Simulation summary

| compound | symmetry | functional | remark | ΔH_mix relative to HfSiO4 (Fmmm) and SnSiO4 (Fmmm) [meV/atom] |
|---|---|---|---|---|
| HfSnSi2O8 | Fmm2, No. 42 | TPSS | doubtful: it includes the strain energy of another functional's geometry | -12.60 |